When Au₂BiLuBa₂Te₆ (C2/m, monoclinic) is calculated with HISS+SOC, the computed band gap is 0.6 eV. We ran LDA+SOC on B8 AlAs (-2% uniaxial strain along [0001]) and found that its computed band gap is 0.0 eV. In the lab, unstrained AlAs (F-43m) shows a band gap of 2.17 eV (298 K). We ran SCAN on MgAuY₂ (Fm3̄m, cubic) (+1% biaxial strain in the (111) plane) and found that its computed band gap is 0.0 eV. We ran GW (G₀W₀@r2SCAN) on C₈H₄N₂Se₂ (P2₁/c, monoclinic) (on the lattice of C8H4N2S2) and found that its computed band gap is 4.7 eV.